DFT results

The (110) surface of HfTe4 (P4/mcc) (9.2 Å film) was studied in r²SCAN+rVV10, where its valence band maximum below the vacuum level equals 4.96 eV.